compound & symmetry & case & method & remark & result & lab value \\
\hline
ordered Sc$_{0.25}$In$_{0.25}$Ga$_{0.5}$N & P3m1, trigonal & at 4.5 gigapascals & PET-OMat-S (machine-learned potential) & - & mean lattice thermal conductivity at 300 K 49.09 W/(m K); lattice thermal conductivity across the c axis at 300 K 60.78 W/(m K); lattice thermal conductivity along the c axis at 300 K 25.70 W/(m K); mean lattice thermal conductivity at 300 K with a single isotope of each element 51.26 W/(m K) & - \\
ferroelectric lithium metatantalate & R3c, rhombohedral & at 5 gigapascals & PET-OMat-S (machine-learned potential) & - & mean lattice thermal conductivity at 300 K 8.456 W/(m K); lattice thermal conductivity across the c axis at 300 K 7.349 W/(m K); lattice thermal conductivity along the c axis at 300 K 10.67 W/(m K); mean lattice thermal conductivity at 300 K with a single isotope of each element 8.477 W/(m K) & LiTaO3 (R3c) at ambient pressure: thermal conductivity = 4.2 W/(m K) (single crystal); LiTaO3 (trigonal, R3c) at ambient pressure: thermal conductivity = 4.4 W/(m K) \\
La$_2$S$_2$Te & Immm, orthorhombic & - & r²SCAN & doubtful & mean lattice thermal conductivity at 300 K 3.860 W/(m K); mean lattice thermal conductivity at 300 K with a single isotope of each element 3.888 W/(m K) & - \\
aluminium monoxycarbide (Al$_2$CO) & R$\bar{3}$m, rhombohedral & at 12 gigapascals & PET-OMAD-S+D3(BJ) (machine-learned potential) & - & mean lattice thermal conductivity at 300 K 32.67 W/(m K); lattice thermal conductivity across the c axis at 300 K 35.86 W/(m K); lattice thermal conductivity along the c axis at 300 K 26.30 W/(m K); mean lattice thermal conductivity at 300 K with a single isotope of each element 32.72 W/(m K) & - \\
ordered In$_{0.625}$Al$_{0.375}$P$_{0.625}$As$_{0.375}$ & P3m1, trigonal & - & PET-OMAD-S (machine-learned potential) & - & mean lattice thermal conductivity at 300 K 16.48 W/(m K); lattice thermal conductivity across the c axis at 300 K 19.68 W/(m K); lattice thermal conductivity along the c axis at 300 K 10.07 W/(m K); mean lattice thermal conductivity at 300 K with a single isotope of each element 16.51 W/(m K) & - \\
PbCsSb & P6$_3$mc, hexagonal & - & PBEsol & doubtful: two programs disagree under PBEsol & mean lattice thermal conductivity at 300 K 0.853 W/(m K); lattice thermal conductivity across the c axis at 300 K 0.855 W/(m K); mean lattice thermal conductivity at 300 K with a single isotope of each element 0.854 W/(m K) & - \\
θ-aluminium oxide & - & +0.8% axial strain in the [100] direction & PET-OMAD-S (machine-learned potential) & - & mean lattice thermal conductivity at 300 K 34.53 W/(m K); mean lattice thermal conductivity at 300 K with a single isotope of each element 34.59 W/(m K) & unstrained Al2O3 (α, R-3c): thermal conductivity = 30 W/(m K) (298 K) \\
ordered MgS$_{0.5}$Se$_{0.5}$ & P$\bar{4}$m2, tetragonal & under biaxial strain of +1.5% in the (100) plane & PET-MAD-S 1.6 (machine-learned potential) & - & mean lattice thermal conductivity at 300 K 20.91 W/(m K); lattice thermal conductivity across the c axis at 300 K 22.67 W/(m K); lattice thermal conductivity along the c axis at 300 K 17.39 W/(m K); mean lattice thermal conductivity at 300 K with a single isotope of each element 22.52 W/(m K) & - \\
AlScYN$_3$ & P3m1, trigonal & -2% axial strain in the [0001] direction & PET-OMat-S (machine-learned potential) & - & mean lattice thermal conductivity at 300 K 7.434 W/(m K); lattice thermal conductivity across the c axis at 300 K 7.250 W/(m K); lattice thermal conductivity along the c axis at 300 K 7.803 W/(m K); mean lattice thermal conductivity at 300 K with a single isotope of each element 7.435 W/(m K) & - \\
Al$_2$GaN$_3$ & Cmc2$_1$, orthorhombic & - & PET-OMAD-S (machine-learned potential) & - & mean lattice thermal conductivity at 300 K 95.60 W/(m K); mean lattice thermal conductivity at 300 K with a single isotope of each element 99.19 W/(m K) & - \\
AlGa$_2$P$_3$ & C222$_1$, orthorhombic & - & PET-OMat-S (machine-learned potential) & - & mean lattice thermal conductivity at 300 K 37.55 W/(m K); mean lattice thermal conductivity at 300 K with a single isotope of each element 38.25 W/(m K) & - \\
zirconium(IV) sulfide (ZrS$_2$) & Fd$\bar{3}$m, cubic & - & PET-OMat-S (machine-learned potential) & - & mean lattice thermal conductivity at 300 K 4.029 W/(m K); mean lattice thermal conductivity at 300 K with a single isotope of each element 4.074 W/(m K) & ZrS2 (P-3m1): thermal conductivity = 2.22 W/(m K) \\